{"compound": "oxidative-addition pathway from Ir(acac)(CO) + CH₃OH to IrH(CH₃O)(acac)(CO) in the gas phase", "system": "acac: acetylacetonate", "method": "ωB97X-D3(BJ)", "Hirshfeld charge on the Ir in the first reactant [e]": 0.11, "O-H distance (reacting bond in the second reactant) [Å]": 0.96, "O-H Mayer bond order (reacting bond in the second reactant)": 0.98, "Hirshfeld charge on the O in the second reactant [e]": -0.26}
{"compound": "gas-phase oxidative addition IrCp + SiH2Cl2 → IrH(SiHCl2)Cp", "method": "ωB97X-D3(BJ)", "Hirshfeld charge on the Ir in the first reactant [e]": 0.05, "Si-H distance (reacting bond in the second reactant) [Å]": 1.47, "Si-H Mayer bond order (reacting bond in the second reactant)": 0.94, "Hirshfeld charge on the Si in the second reactant [e]": 0.35}
{"compound": "gas-phase oxidative addition Ir(acac)(CO) + N2H4 → Ir(acac)(NH2)2(CO)", "system": "acac: acetylacetonate", "method": "ωB97X-D3(BJ)", "Hirshfeld charge on the Ir in the first reactant [e]": 0.11, "N-N distance (reacting bond in the second reactant) [Å]": 1.42, "N-N Mayer bond order (reacting bond in the second reactant)": 1.08, "Hirshfeld charge on the N at the reaction site in the second reactant [e]": -0.23}
{"compound": "gas-phase reaction Ir(Me-amd)(CO) + NH₃ → IrH(Me-amd)(NH₂)(CO)", "system": "Me-amd: N,N'-dimethylacetamidinate", "method": "ωB97X-D3(BJ)", "Hirshfeld charge on the Ir in the first reactant [e]": 0.06, "N-H distance (reacting bond in the second reactant) [Å]": 1.01, "N-H Mayer bond order (reacting bond in the second reactant)": 1.00, "Hirshfeld charge on the N in the second reactant [e]": -0.33}
{"compound": "gas-phase oxidative addition Ir(MeCp) + SiH2Cl2 → Ir(SiH2Cl)(MeCp)Cl", "method": "ωB97X-D3(BJ)", "Hirshfeld charge on the Ir in the first reactant [e]": 0.03, "Si-Cl distance (reacting bond in the second reactant) [Å]": 2.04, "Si-Cl Mayer bond order (reacting bond in the second reactant)": 1.18, "Hirshfeld charge on the Si in the second reactant [e]": 0.35}
{"compound": "Ir(acac)(cod) + Si₂H₆ → Ir(SiH₃)₂(acac)(cod) (oxidative addition, gas phase)", "system": "acac: acetylacetonate, cod: 1,5-cyclooctadiene", "method": "ωB97X-D3(BJ)", "Hirshfeld charge on the Ir in the first reactant [e]": 0.20, "Si-Si distance (reacting bond in the second reactant) [Å]": 2.33, "Si-Si Mayer bond order (reacting bond in the second reactant)": 0.95, "Hirshfeld charge on the Si at the reaction site in the second reactant [e]": 0.2}
{"compound": "oxidative addition reaction IrCl(CO)₃ + NH₃ → IrH(NH₂)Cl(CO)₃ in the gas phase", "method": "ωB97X-D3(BJ)", "Hirshfeld charge on the Ir in the first reactant [e]": 0.00, "N-H distance (reacting bond in the second reactant) [Å]": 1.01, "N-H Mayer bond order (reacting bond in the second reactant)": 1.00, "Hirshfeld charge on the N in the second reactant [e]": -0.33}
{"compound": "the gas-phase oxidative addition Ir(C2H4)Cp + SiH2Cl2 → IrH(SiHCl2)(C2H4)Cp", "method": "ωB97X-D3(BJ)", "Hirshfeld charge on the Ir in the first reactant [e]": 0.16, "Si-H distance (reacting bond in the second reactant) [Å]": 1.47, "Si-H Mayer bond order (reacting bond in the second reactant)": 0.94, "Hirshfeld charge on the Si in the second reactant [e]": 0.35}